Computed values

Calculations on the initial uptake of Mo(CO)6 after the inhibitor bis(dimethylamino)dimethylsilane (100 Pa; a full layer wherever it stays) on pristine W(110) compared with an amorphous Si₃N₄ surface carrying 4.3 NH₂ and 4.3 NH groups per nm² (at 10 Pa precursor) with transition-state theory on r2SCAN+rVV10 (no better than guessing on published processes) (remark: this method missed its lab check on sticking probabilities; first steps on ideal surfaces, not a film's selectivity; one patch of a glass that a learned potential made; the slab has a lower form; this approach missed its lab check on selectivity; uptake on W(110) is rough) yield a log10 of the uptake rate on W(110) over that on Si3N4 (150 °C) of 8.7, a log10 of the uptake rate on W(110) over that on Si3N4 (250 °C) of 6.7 and a log10 of the uptake rate on W(110) over that on Si3N4 (350 °C) of 5.3.